Compound & Space group & System & Theory & Remark & ΔE_sub [eV] \\
\hline
B-type Sc2O3 & C2/m & P substituting for O (site 3 of 5), 1 in 27 & r²SCAN & - & 8.08 \\
monoclinic ordered In0.75Ga0.25Sb & Cm, #8 & Se replacing Sb (Se_Sb) (site 6 of 8), 1 in every 24 substituted & PET-MAD-S 1.6 (machine-learned potential) & - & -0.51 \\
monoclinic Pd5In6 & C2/m, #12 & Au replacing Pd (Au_Pd) (site 3 of 3), 1 in every 15 substituted & HSE06 & doubtful: it includes the strain energy of another functional's geometry & 1.23 \\
4H-Ge & P63/mmc & Ru substituting for Ge (site 2 of 2), 1 in 32 & r²SCAN & - & 1.34 \\
monoclinic TaCl4 & C2/m, #12 & Sb replacing Ta (Sb_Ta), 1 in every 12 substituted & LDA & doubtful: it includes the strain energy of another functional's geometry & 3.23 \\
orthorhombic Ca2Pt3AlSi4 & C222, #21 & Ir replacing Pt (Ir_Pt) (4-fold site), 1 in every 9 substituted & optB88-vdW & doubtful: it includes the strain energy of another functional's geometry & 0.54 \\
monoclinic Fe5Co3Pt8 & Pm, #6 & Ga replacing Fe (Ga_Fe) (site 3 of 5), 1 in every 10 substituted & PBEsol & - & -0.79 \\
tetragonal ZnV2O4 & I4_1/amd, #141 & Cu replacing Zn (Cu_Zn), 1 in every 4 substituted & r2SCAN+D3(BJ)-ATM & not the ground state & 1.51 \\
Pb4Sn2S3Se3 & P1 & Tl substituting for Pb (site 4 of 4), 1 in 8 & LDA & doubtful: it includes the strain energy of another functional's geometry & 0.49 \\
tetragonal LaVO4 & I41/amd & Cu substituting for V, 1 in 6 & PBEsol & doubtful & 11.23 \\
La2Pd3TiGe4 & C222 & Cd substituting for Pd (5-fold site), 1 in 9 & r²SCAN & - & 1.48 \\
tetragonal Sc2TiNbGe2 & P-4m2, #115 & Ta replacing Sc (Ta_Sc), 1 in every 8 substituted & PBEsol & - & 1.00 \\
NbIr & P4/mmm & Re substituting for Ir, 1 in 16 & PBEsol & - & 1.60 \\
wurtzite-derived MgGeN2 & - & Mn replacing Ge (Mn_Ge), 1 in every 8 substituted & PET-OMat-S (machine-learned potential) & - & 1.24 \\
Zr2PdGe2 & C2/m & Sn substituting for Ge (next to 1 Ge, 3 Pd and 5 Zr), 1 in 12 & vdW-DF-C09 & doubtful: it includes the strain energy of another functional's geometry & 0.97 \\
tetragonal TiNbRu2 & P4/mmm, #123 & Ta replacing Nb (Ta_Nb), 1 in every 8 substituted & r²SCAN & - & -0.28 \\
cinnabar (HgS) & - & Nb replacing Hg (Nb_Hg), 1 in every 12 substituted & PBEsol & doubtful: it includes the strain energy of another functional's geometry & -0.09 \\
trigonal TiMo3Si2C6 & P3m1, #156 & N replacing C (N_C) (site 5 of 6), 1 in every 24 substituted & optB88-vdW & doubtful: it includes the strain energy of another functional's geometry & -1.52 \\
tetragonal YRuPdSi2 & I-4m2, #119 & Ga replacing Si (Ga_Si), 1 in every 10 substituted & r2SCAN+SOC & doubtful: it includes the strain energy of another functional's geometry & 0.58 \\
pyrite-type PdSe2 & - & In replacing Pd (In_Pd), 1 in every 8 substituted & PET-OMAD-S (machine-learned potential) & - & 0.37 \\
tetragonal Mg2HfPd9 & P4/mmm, #123 & Zn replacing Mg (Zn_Mg), 1 in every 4 substituted & BEEF-vdW & - & 0.67 \\
braggite (PdPt3S4) & - & Se replacing S (Se_S), 1 in every 16 substituted & MACE-MPA-0 (machine-learned potential) & - & 0.21 \\
hexagonal Hf6RuIn2 & P-62m, #189 & Ga replacing In (Ga_In), 1 in every 6 substituted & HSE06 & - & -0.54 \\
tetragonal FeGa3 & P4_2/mnm, #136 & Ru replacing Fe (Ru_Fe), 1 in every 8 substituted & SevenNet-0 (machine-learned potential) & - & -0.28 \\